First-principles data

With r²SCAN, we obtain for the recoil ejection of ZnCl from the surface of rearranged form of amorphous InGaZnO4 with OH, then modified (OH replaced by Cl: 6.9 per nm²) (kick along the outward normal to the group ZnCl as a whole with ligands that it shared with its neighbours, which has 3 Zn-O, 1 Zn-Cl and 2 Cl-Zn bonds to the surface and whose Zn lies 1.70 Å below the highest atom, 1.16 nm² cell at 0 K) (remark: a learned potential made the glass) a mean partial charge from Bader analysis on the chlorine attached to it before momentum transfer of -0.62 e, a mean partial charge from Bader analysis on the oxygen attached to it before momentum transfer of -1.24 e and a mean partial charge from Bader analysis on the zinc attached to it before momentum transfer of 1.27 e.